Computed values

monoclinic Pb3Zn2S5 in C2/m, No. 12, neutral point defect H(i), 30-atom supercell by HSE06 → theoretical widest gap in the density of states around E_F 1.204 eV, theoretical energy of the lowest unoccupied state relative to the highest occupied state 0.000 eV
tetragonal Fr2KNiF6 in I4/mmm, No. 139, neutral point defect H(i), 30-atom supercell by HSE06 (remark: doubtful) → theoretical widest gap in the density of states around E_F 1.980 eV
monoclinic Cu2CdSiS3Te in Cm, No. 8, point defect As(S) (site 1 of 2), 1 in every 12 substituted by r2SCAN+D4 → theoretical widest gap in the density of states around E_F 0.823 eV, theoretical energy of the lowest unoccupied state relative to the highest occupied state 0.000 eV
cubic MgCo6GaC2 in Fm-3m, No. 225, neutral point defect Co(Mg), 40-atom supercell by HSE06 (remark: doubtful) → net spin magnetic moment per cell 34.08 Bohr magnetons
Sr2Cu3Se2O2 in I4/mmm by HISS (remark: doubtful: a missing or small moment may come from starting with too little spin, or none) → density of states N(E) averaged over approximately E_F ± 0.4 eV 0.164 states/eV per atom
BaRuPtO6 in P312, (11-20) surface, 10.5 Å film by r²SCAN → mean nearest-neighbor separation 1.961 Å, vertical distance between the film's topmost and bottommost nuclei 10.98 Å, minimum atomic pair distance r_min 1.668 Å
orthorhombic Mg5PdZn2 in Fmmm, No. 69, point defect Co(Pd), 1 in every 8 substituted by PBEsol → density of states N(E) averaged over approximately E_F ± 0.4 eV 0.367 states/eV per atom, near-E_F spin polarization -6.51 %
β-LiPb in Pm-3m, No. 221, point defect Ag(Pb), 1 in every 16 substituted by LAK → density of states N(E) averaged over approximately E_F ± 0.4 eV 0.319 states/eV per atom
monoclinic Ni2ZnSn4 in C2/m, No. 12 by r²SCAN → density of states N(E) averaged over approximately E_F ± 0.4 eV 0.357 states/eV per atom
double perovskite Ba2MoNiO6, neutral point defect Mo(Ni), 40-atom supercell by PBEsol+DMFT (remark: not the ground state) → maximum long-time d-shell magnetic moment in the paramagnetic phase 1.867 Bohr magnetons, largest instantaneous d-electron local moment 2.231 Bohr magnetons
orthorhombic Hf2Co2Zn (010) surface in Immm, No. 71, film 10.3 angstroms in thickness by PBEsol → surface energy per unit area 2.31 J/m^2
AlB3P4 in R3m, neutral B vacancy (site 1 of 3), 32-atom cell, from the pure elements by r²SCAN → ΔE_f 3.25 eV
orthorhombic ZrTiN in Pmmn, No. 59 by PBEsol → density of states N(E) averaged over approximately E_F ± 0.2 eV 0.758 states/eV per atom
W3Si4 in I4/mmm by PBEsol → density of states N(E) averaged over approximately E_F ± 0.4 eV 0.206 states/eV per atom
Pb2CdSnSe4 in R-3m, neutral Cu interstitial, 32-atom cell, from the pure elements by HSE06 (remark: doubtful: it includes the strain energy of another functional's geometry) → ΔE_f 1.02 eV
Zr2TiS2Se4 in P3m1, neutral F interstitial, 36-atom cell by SOGGA → theoretical energy of the lowest unoccupied state relative to the highest occupied state 0.000 eV
CaO4Cl2, neutral point defect V(Ca) in a sheet, 28-atom host supercell, chemical potentials taken from the elemental phases by TM (remark: doubtful: it includes the strain energy of another functional's geometry) → ΔE_f 8.64 eV
monoclinic Pt6Ni2Al (100) surface in C2/m, No. 12, film 8.1 angstroms in thickness by PBEsol → density of states N(E) averaged over approximately E_F ± 0.2 eV 1.429 states/eV per atom, near-E_F spin polarization -29.29 %, largest single-site spin moment (m_max) 0.700 Bohr magnetons
tetragonal V2Cr3 in I4/mmm, No. 139, neutral point defect Vac(Cr) (14-fold site), 25-atom supercell by optB88-vdW → density of states N(E) averaged over approximately E_F ± 0.4 eV 0.941 states/eV per atom
SrGaAlS4 in P4/nbm, (100) surface, 11.0 Å film by rev-vdW-DF2 → surface energy per unit area 0.42 J/m^2
monoclinic Cd3ZnTe4 in Pm, No. 6, neutral point defect V(Cd) (site 3 of 3), 32-atom host supercell, chemical potentials taken from the elemental phases by r²SCAN → ΔE_f 2.82 eV
triclinic Ge6SSe3Te2 in P1, No. 1, neutral point defect V(Te) (site 1 of 2), 36-atom host supercell, chemical potentials taken from the elemental phases by r²SCAN (remark: doubtful: it includes the strain energy of another functional's geometry) → ΔE_f 1.69 eV
TiNbWN3 in P-6 by r²SCAN → a-axis lattice constant 5.000 Å, lattice constant c 2.816 Å
cubic BaIn2O4 in Fd-3m, No. 227 by PBEsol → aggregate compressional wave velocity V_P 4.833 km/s, transverse elastic wave velocity in the polycrystal 1.933 km/s, Debye temperature derived from elastic moduli 258.8 K